With rev-vdW-DF2//r²SCAN+rVV10, we obtain for initially bare Ag(111), after adsorbing 27.8 O per nm² (0.86 nm² cell) (remark: a rebuilt layer, which a real surface needn't reach; r2SCAN+rVV10 missed its lab check on level shifts; the slab may be too thin) a work function of 5.76 eV and a change in work function from the unmodified surface of 1.03 eV.
Calculations on a freestanding nanowire (growth direction [110], diameter 1.14 nm) of tetragonal titanium aluminide (P4/mmm, tetragonal) (indices of the four-atom cell, 18 atoms per repeat, as Al9Ti9) with RPBE on rescaled r²SCAN geometries (remark: this method missed its lab check on elements' work functions) yield a work function of 3.95 eV.
With RPBE//r²SCAN+rVV10, we obtain for RuAl(110) slab, initially bare, with N surface coverage of 8.0 atoms per square nanometre (1.00 nm² cell) (remark: a rebuilt layer, which a real surface needn't reach; r2SCAN+rVV10 missed its lab check on level shifts; r2SCAN+rVV10's magnetism here may be an artefact) a work function of 4.51 eV and a change in work function from the unmodified surface of -0.08 eV.
Calculations on a suspended (0001)-oriented film, 1.19 nm in thickness, of hexagonal cobalt (P6$_3$/mmc, hexagonal) (6 atomic layers, with 9.6 F atoms/nm² adsorbed in an ordered layer on the top face) with GGA-PBEsol (remark: this method missed its lab check on elements' work functions) yield a work function (mean of the top and bottom faces) of 5.56 eV.
With rev-vdW-DF2, we obtain for an atomic H overlayer on Al/Cu-terminated η2-CuAl(001) (b < c < a setting) (1.23 nm² cell) a work function (0.8 per nm²) of 4.33 eV, a mean Bader charge per adsorbate (0.8 per nm²) of -0.71 e, a work function (4.1 per nm²) of 4.75 eV, a mean Bader charge per adsorbate (4.1 per nm²) of -0.62 e, a work function (6.5 per nm²) of 5.04 eV and a mean Bader charge per adsorbate (6.5 per nm²) of -0.60 e.
Calculations on an adlayer of acac on Al/Cu-terminated θ-CuAl2(101) (1.88 nm² cell, acac: acetylacetonate) with rev-vdW-DF2 (remark: the surface itself rearranges; at best metastable in rev-vdW-DF2) yield a work function (3.7 per nm²) of 2.52 eV and a mean Bader charge per adsorbate (3.7 per nm²) of -1.11 e.
With PBEsol on rescaled r²SCAN geometries, we obtain for a suspended (100)-oriented film, 1.79 nm in thickness, of cubic tantalum carbide (Fm-3m, cubic) (8 atomic layers) (remark: this method missed its lab check on elements' work functions) a work function of 3.74 eV.
Calculations on Cl-adsorbed Ir(100) (θ = 20.4 Cl/nm², initially adsorbate-free surface) (1.18 nm² cell) with RPBE//r²SCAN+rVV10 (remark: a rebuilt layer, which a real surface needn't reach; r2SCAN+rVV10 missed its lab check on level shifts; r2SCAN+rVV10's magnetism here may be an artefact) yield a work function of 7.00 eV and a change in work function from the unmodified surface of 1.60 eV.
Calculations on an adlayer of C$_2$H$_5$ on the Al-terminated (110) facet of ZrAl$_3$ in the D0₂₃ structure (1.47 nm² cell) with rev-vdW-DF2 (remark: the surface itself rearranges; at best metastable in rev-vdW-DF2; may be far too high, as forms that rebuild the surface were set aside) yield a work function (8.8 per nm²) of 4.21 eV, a mean Bader charge per adsorbate (8.8 per nm²) of -0.74 e, a work function (10.2 per nm²) of 4.12 eV and a mean Bader charge per adsorbate (10.2 per nm²) of -0.73 e.
With RPBE on rescaled r²SCAN geometries, we obtain for a freestanding nanowire (growth direction [100], diameter 0.92 nm) of orthorhombic hafnium disilicide (Cmcm, orthorhombic) (15 atoms per repeat, as Hf5Si10) (remark: this method missed its lab check on elements' work functions; partly reconstructed from the ideal cut) a work function of 3.83 eV.
With GGA-PBEsol, we obtain for a suspended (111)-oriented film, 2.2 nm in thickness, of cubic nickel (Fm-3m, cubic) (11 atomic layers) (remark: this method missed its lab check on elements' work functions) a work function of 5.22 eV.
With PBEsol on rescaled r²SCAN geometries, we obtain for a free-standing 1.81 nm thick (112) film of NbAs (I41md) (16 atomic layers, unlike faces with the top one Nb-terminated) (remark: this method missed its lab check on elements' work functions) a work function (mean of the top and bottom faces) of 4.17 eV.
With r²SCAN, we obtain for a suspended (100)-oriented film, 1.28 nm in thickness, of orthorhombic nickel monosilicide (Pnma, orthorhombic) (20 atomic layers, both faces Si-terminated and cut 0.87 Å above the next Ni layer, with 5.4 N atoms/nm² adsorbed in an ordered layer on the top face) (remark: this method missed its lab check on elements' work functions; partly reconstructed from the ideal cut; magnetic here, unlike the bulk, perhaps spuriously) a work function (mean of the top and bottom faces) of 5.10 eV.
Calculations on a free-standing 1.13 nm thick (11-20) film of MoP (P-6m2) (7 atomic layers, with 5.6 F atoms/nm² adsorbed in an ordered layer on the top face) with RPBE on rescaled r²SCAN geometries (remark: this method missed its lab check on elements' work functions) yield a work function (mean of the top and bottom faces) of 5.20 eV.
With rev-vdW-DF2, we obtain for an adlayer of MeCp on Si-terminated HfSi(210) (axes b < c < a) (2.14 nm² cell) a work function (3.3 per nm²) of 4.04 eV and a mean Bader charge per adsorbate (3.3 per nm²) of -0.55 e.
Calculations on a free-standing 2.25 nm thick (100) film of HfN (Fm-3m) (10 atomic layers) with RPBE on rescaled r²SCAN geometries (remark: this method missed its lab check on elements' work functions) yield a work function of 2.11 eV.
With RPBE//r²SCAN+rVV10, we obtain for Br-adsorbed Ru(10-10) (θ = 17.4 Br/nm², initially adsorbate-free surface) (0.92 nm² cell) (remark: a lower structure may exist; a rebuilt layer, which a real surface needn't reach; its electronic state is in doubt; r2SCAN+rVV10 missed its lab check on level shifts; r2SCAN+rVV10's magnetism here may be an artefact) a work function of 6.00 eV and a change in work function from the unmodified surface of 1.44 eV.
Calculations on a suspended (110)-oriented film, 2.33 nm in thickness, of cubic AlOs (Pm-3m, cubic) (11 atomic layers) with r²SCAN (remark: this method missed its lab check on elements' work functions) yield a work function of 4.88 eV.
With r²SCAN, we obtain for a free-standing 0.45 nm diameter [111] nanowire of Nb3Al (Pm-3n) (8 atoms per repeat, as Al2Nb6) (remark: this method missed its lab check on elements' work functions; partly reconstructed from the ideal cut; magnetic here, unlike the bulk, perhaps spuriously; counted from a Fermi level inside its gap) a work function of 3.52 eV.